Simulation summary

According to PBEsol ΔSCF on r²SCAN+rVV10 geometries, a surface O atom (bonded to Hf, and to Hf of the adsorbate; accepting an H bond from O; level with the adsorbate-free surface's top heavy atom) beside the adsorbed product of the step O-Hf(NMe2)3* → O-Hf(NMe2)(NMeCH2)* + HNMe2 (earlier: Hf(NMe2)4 binds at O-H and loses NMe2 as HNMe2) on hydroxylated monoclinic HfO2(-111), with 2.3 terminal OH and 2.3 bridging OH per nm² (coverage 0.76 per nm²) (remark: its lab check passed, but had no case like this; the product may have lower forms) has an O 1s binding energy (referenced to the vacuum level of the adsorbate-free surface, calibrated to one measured line) of 535.15 eV and an E$_{B}$(O 1s) − E$_{B}$(substrate O 1s) of -0.20 eV.

At the HSE06 ΔSCF on r²SCAN+rVV10 geometries level, a surface O atom (bonded to H and Al, and to Al of the adsorbate; donating 2 H bonds to O; 0.2 Å above the adsorbate-free surface's top heavy atom) beside the adsorbed product of the step (O)2AlMe* + H2O → (O)2Al(OH)* + CH4 (earlier: AlMe3 monomer binds at O-H and loses Me as CH4, then the grafted group loses Me as CH4 to another O-H) on hydroxylated (0001) surface of α-Al$_{2}$O$_{3}$ with a bridging OH density of 15.3 nm⁻² (coverage = 0.73/nm2) (remark: its lab check passed, but had no case like this; the product may have lower forms) shows an O 1s binding energy (referenced to the vacuum level of the adsorbate-free surface, calibrated to one measured line) of 536.32 eV and an E$_{B}$(O 1s) − E$_{B}$(substrate O 1s) of 2.16 eV.

At the r²SCAN ΔSCF on r²SCAN+rVV10 geometries level, a surface O atom (bonded to Si, and to Si of the adsorbate; 0.7 Å below the adsorbate-free surface's top heavy atom; one of 3 alike) beside the adsorbed product of the step O-H* + (O)2Si(SiCl3)Cl* → (O)3Si(SiCl3)* + HCl (earlier: Si2Cl6 binds at O-H and loses Cl as HCl, then the grafted group loses Cl as HCl to another O-H; SiCl3 = trichlorosilyl) on non-crystalline SiO$_{2}$ carrying 4.1 OH per nm² of surface (coverage = 0.69/nm2) (remark: its lab check passed, but had no case like this; one small patch, and a learned potential made the glass; the surface is metastable, as it has a lower form; the product may have lower forms) shows an O 1s binding energy (referenced to the vacuum level of the adsorbate-free surface, calibrated to one measured line) of 538.26 eV, an E$_{B}$(O 1s) − E$_{B}$(substrate O 1s) of 0.05 eV, an O 1s initial-state shift vs. the substrate line of 0.40 eV and a final-state (screening) contribution to the O 1s binding energy shift from the substrate line of -0.35 eV.

At the PBEsol ΔSCF on r²SCAN+rVV10 geometries level, a surface O atom (bonded to Si, and to C of the adsorbate; level with the adsorbate-free surface's top heavy atom) beside reacted CF2 (turned into CHF2 (with H from the slab, on O)) on Si(100)-(2×1), with one OH and one H on each dimer, and every OH on the same side of the row (coverage 0.85 per nm²) (remark: other products may be lower) shows an O 1s binding energy (referenced to the vacuum level of the adsorbate-free surface, calibrated to one measured line) of 537.03 eV.

At the r²SCAN ΔSCF on r²SCAN+rVV10 geometries level, an O atom (bonded to C, and to Ti of the surface) of intact adsorbed tBuCOOH on clean TiN(100) (coverage = 0.86/nm2) (remark: its lab check passed, but had no case like this; at best metastable, as a reacted form is lower; the hole is probably overscreened in this small cell) shows an O 1s BE (vs. E$_{F}$, one-point calibration to experiment) of 531.33 eV.